Calculated properties

Ru(PhEt)(chd) adsorbed on Ru(10-11), PhEt: ethylbenzene, chd: 1,3-cyclohexadiene; rev-vdW-DF2 (remark: this method missed its lab check on binding energies); ΔG_ads (harmonic approximation, 200 °C, 10 Pa): -0.78 eV; ΔG_ads (harmonic approximation, 300 °C, 10 Pa): -0.49 eV; ΔG_ads (harmonic approximation, 400 °C, 10 Pa): -0.20 eV